First-principles data

| Compound | Symmetry | System | Functional | Remark | Result |
|---|---|---|---|---|---|
| CHCHCCHCH₂CHC(a) → CCHCH₂CHCCHC(a) + H(a) on the Pt(111) facet | - | - | r²SCAN+rVV10//rev-vdW-DF2 | the same calculation in rev-vdW-DF2 missed its lab check | transition-state energy relative to the adsorbed reactant 0.75 eV |
| MgO (magnesium oxide) | - | B_Mg–Ti_Mg center, minimum-energy configuration at every charge state | HSE06 hybrid DFT | the supercell may bias an open shell's anisotropy; not checked against measurements | min eig(P_ij), elastic dipole tensor, q = +2, E_F − E_VBM = 0 (positive for expansion) 3.0 eV; middle principal elastic dipole moment at charge +2, Fermi level at VBM (sign convention: positive expands the crystal) 4.4 eV; maximum principal elastic dipole, charge +2, E_F − E_VBM = 0 (positive for expansion) 10.2 eV |
| diffusion of zirconium atoms along the Σ9 coincidence-site-lattice symmetric tilt boundary (221)[11̄0] in fcc copper | - | - | r2SCAN meta-GGA | this method missed its lab check | ΔE for moving the solute from its most stable bulk Cu site to the segregation site (negative = downhill) -0.95 eV |
| otherwise clean AlAs(001)-c(4×4)β | - | reaction CH3* → CH3(g) (desorption of a radical) at a surface As atom, a neighbouring As bears nothing, the dimer is the middle one of its block, 1.28 nm² cell | rev-vdW-DF2//r²SCAN+rVV10 | not checked against measurements | E_desorption 1.38 eV |
| Si (silicon) | - | Au_Si–Fᵢ center, minimum-energy configuration at every charge state | r2SCAN meta-GGA | - | relaxation volume of the defect with charge +1, electron chemical potential at the VBM 15.2 Å^3; relaxation volume (charge state +1, electron reservoir at the CBM) 12.4 Å^3; minimum dE_f/dε over defect orientations for biaxial tensile strain in the (001) plane, q = +1, E_F at the VBM -133 meV/%; maximum dE_f/dε over defect orientations for biaxial tensile strain in the (001) plane, q = +1, E_F at the VBM -108 meV/%; dE_f/dε for uniaxial stress ∥ [110] (ε > 0 in tension, q = +1, E_F = E_VBM, min. over orientations) -117 meV/%; maximum strain derivative of the defect formation energy over orientations, uniaxial tension along [110], charge state +1, Fermi level at the VBM 16 meV/% |
| amorphous In-Ga oxide (In:Ga = 1:5) | - | O atom (bonded to 3 Ga at 1.88 to 2.07 Å), defect-free, quenched sample 3 | r2SCAN meta-GGA | such values missed their lab check; a learned potential made the glass | nuclear quadrupole coupling constant C_Q of ¹⁷O 5.37 MHz; η (EFG) 0.06 |
| CF₃COOH/monoclinic HfO₂(1̄11) adsorption system, bare surface | - | associative (non-dissociative) adsorption at 0.76 nm⁻² | RPBE-D3//r²SCAN+rVV10 | not checked against measurements; at best metastable, as a reacted form is lower in r2SCAN+rVV10; a bond of the surface opens | ΔE_ads (negative means binding) -1.43 eV |
| the reactant complex of the gas-phase abstraction CoCl2 + SiCl3 → CoCl + SiCl4 | - | triplet | ωB97X-D3(BJ) | - | entropy difference ΔS vs. free reactants (298 K, 1 bar) -157.7 J/(mol K); internuclear distance R(Co–Si) of the additional bond between the two reactant fragments 2.32 Å; MBO of the extra Co–Si bond between the two reactants 0.72; sum of Hirshfeld charges on the atoms of the first reactant -0.12 e; spin density summed over the first reactant's atoms 2.24 |
| AlN (aluminum nitride) | - | Sc_Al–Hᵢ center, minimum-energy configuration at every charge state | r2SCAN meta-GGA | not checked against measurements | min eig(P_ij), elastic dipole tensor, q = -1, E_F − E_VBM = 0 (positive for expansion) 8.1 eV; middle principal elastic dipole moment at charge -1, Fermi level at VBM (sign convention: positive expands the crystal) 15.9 eV; maximum principal elastic dipole, charge -1, E_F − E_VBM = 0 (positive for expansion) 19.0 eV |
| aqueous acid attack by H₃O⁺ on cluster-modeled MoO₃ (MoO₂(OH)-OMoO₂OH) with hydrolytic Mo-O bond rupture | - | 6 extra explicit H2O, [etchant] = 1 M, hydrolysis pathway | LC-ωPBE-D3(BJ)/SMD//B3LYP-D4 | this method missed its lab check; the metal has fewer neighbors than in many solids, so may react far more easily than its film; the metal may hold too few waters; ωB97M-V's barriers on metals are below measured ones; forms with a further bridge, which can be much lower, were left out | ΔG‡(25 °C, largest rise from reactants or any earlier minimum) 36.5 kJ/mol; per-bond log10 TST rate (rate in s⁻¹) for 1 M etchant at T = 25 °C 6.4 |
| aqueous cleavage of the Ge-N bond of Ge(OH)3-NHGeH3 (a cluster model of germanium oxynitride) by water | - | associative pathway in pure water, 3 extra explicit H2O | LC-ωPBE-D3(BJ)/SMD//B3LYP-D4 | this method missed its lab check; the change with temperature is unreliable | per-bond log10 TST rate (rate in s⁻¹) in water alone at T = 80 °C 2.9; per-bond log10 TST rate (rate in s⁻¹) in water alone at T = 160 °C 2.9 |
| perovskite (SrZrO₃)_8 cell with 1 H inserted interstitially and In occupying 1 of the Zr positions | - | minimum-energy configuration among those sampled, fully optimized, P1 symmetry, a ≤ b ≤ c in pseudocubic notation | DFT-LDA | not checked against measurements; includes local shifts around the defects | avg. Zr polar shift ∥ a 0.010 Å; average Zr polar off-centering along b 0.005 Å; mean polar displacement Δ_Zr along c 0.018 Å; ionic polarization calculated from formal charges 2.2 μC cm⁻² |
| tetragonal SrTiO₃(001) (SrO termination), clean at the outset, after O→F exchange of 5.0 O per nm² with 2 F per O removed | - | surface unit cell of 1.21 nm² | HSE06//r²SCAN+rVV10 | a rebuilt layer, which a real surface needn't reach | vacuum level offset between the modified and unmodified surfaces (modified minus unmodified), referenced to the bulk-like region of the slab 2.09 eV |
| HfZrO₄ (HZO) | Pc | Ta_Hf–V_Zr center, polar orthorhombic phase, Hf and Zr in alternate (001) planes, charge -1, atom: Ta with 7 O at 1.90 to 2.29 Å, part of the defect | r²SCAN ΔSCF | such values missed their lab check, which had only other elements; the frozen core may make Ta's shifts 10 to 20% too large | Ta 4f BE shift referenced to the tantalum-on-hafnium defect with charge +1 -0.66 eV; initial-state term of ΔE_B(Ta 4f) (reference: Ta on the Hf site, defect charge +1) -0.68 eV; core-hole screening contribution to the Ta 4f binding-energy shift with respect to substitutional Ta_Hf with charge +1 0.02 eV |
| outward hopping of O atoms at the TiSi(210) surface with Si/Ti termination | - | axes b < c < a, the most weakly bound atom of an adsorbed layer of 5.1 O atoms/nm² (5 per cell), with the others left on the surface, from its most stable site up to 2.15 Å deep to that on the surface | r²SCAN+rVV10 on rescaled rev-vdW-DF2 geometries | not checked against measurements; the saddle leads to a state with a displaced host atom | ZPE-uncorrected overall barrier 0.54 eV |
| reaction MoHCp(CO)3* → MoH(cyclo[CCHCHCHCH])(CO)3* + H* on Mo(110) precovered with 9.1 CO per nm² | - | 1.75 nm² surface supercell | optB88-vdW//rev-vdW-DF2 | the same calculation in rev-vdW-DF2 missed its lab check on clean surfaces' barriers; the barrier may be too high, as the path starts above the reactants' lowest state; a lower path, on which other bonds change too, may exist; it binds differently on the clean surface | TS energy shift, covered minus clean surface, gas-referenced 2.40 eV |
| an O vacancy with added 2 H near the interface of amorphous La2O3 on amorphous HfO2 | - | 0.5 Å into the amorphous HfO2 from interface 1 | r2SCAN meta-GGA | one site in one model; the passivant doesn't stay bonded at the defect; includes a wider rearrangement of the stack; its depth differs with its charge; the same calculation in HSE06 missed its lab check | E(+4/+2) − E_V, with E_V of amorphous La₂O₃ 1.58 eV |
| HfO2 on GaAs(110) | - | Ga atom (bonded to 1 O at 2.04 Å and 3 As at 2.42 to 2.49 Å; 2.4 Å from the defect's centre; 1.1 Å into the GaAs from the interface) at an As dangling bond (backed by three Ga) (charge -1; 0.7 Å into the GaAs from the interface) in a stack | HSE06 ΔSCF | atoms' shifts narrowly missed their lab check; one small model of the interface | Ga 2p XPS chemical shift relative to the average binding energy inside defect-free GaAs -0.17 eV |
| monoclinic HfO2(001) on amorphous SiO2 | - | Si atom (bonded to 3 O at 1.62 to 1.71 Å and 1 Si at 2.36 Å; 1.4 Å from the defect's centre; 1.5 Å into the amorphous SiO2 from the interface) at an O vacancy (charge 0; 2.0 Å into the amorphous SiO2 from the interface) in a stack | HSE06 ΔSCF | atoms' shifts narrowly missed their lab check; one small model of the interface; the frozen core made Si's shifts 12% too large in test molecules | Si 2p core-level shift with respect to the mean binding energy in the interior of a-SiO₂ without the defect -1.58 eV |
| elementary step *Ti(CH₃)Cl → *Ti(CH₃) + *Cl on the Si/Ti-terminated (131) facet of TiSi₂ (C54 structure, a < b < c) | - | - | rev-vdW-DF2 | this method missed its lab check | transition-state energy relative to the adsorbed reactant 1.32 eV |
| cleavage of Si–P in SiF₃–PH₂ by HF₂⁻ (aq.), phosphorus-doped Si cluster model | - | 3 additional explicit water molecules, 1 M etchant, associative mechanism | ωB97M-V/SMD//B3LYP-D4 | this method missed its lab check | relative Gibbs energy of the post-reaction complex (25 °C, separated reactants as zero) -128.3 kJ/mol |
| cyclic fragment cyclo[CH(SiH)CHCHCHCH] adsorbed at the Mo/Si-terminated (110) facet of tetragonal MoSi₂ | - | - | rev-vdW-DF2 | - | sum of net atomic Bader charges over the adsorbate -1.43 e; adsorption-induced work function shift Δφ for a surface area of 1.25 nm² per adsorbate -0.27 eV; upper end of the adsorbate's harmonic vibrational spectrum 3074 cm^-1 |
| amorphous In-Zn oxide (In:Zn = 1:2) | - | O atom (bonded to 1 In and 3 Zn at 1.94 to 2.07 Å), defect-free, quenched sample 6 | r2SCAN meta-GGA | such values missed their lab check; a learned potential made the glass | nuclear quadrupole coupling constant C_Q of ¹⁷O -2.67 MHz; η (EFG) 0.67 |
| W | Im-3m | free-standing 1.12 nm thick (110) film, 5 atomic layers, with 7 Cl atoms/nm² adsorbed in an ordered layer on the top face, 300 K, current along [1-1-1] | r2SCAN meta-GGA | not checked against measurements; the adsorbed atoms are so close that they probably repel and overlap | width-normalized ballistic conductance at ΔE_F = -0.2 eV 12.8 G₀/nm; width-normalized ballistic conductance at ΔE_F = -0.1 eV 13.1 G₀/nm; width-normalized ballistic conductance at ΔE_F = +0.1 eV 12.3 G₀/nm; width-normalized ballistic conductance at ΔE_F = +0.2 eV 13.4 G₀/nm |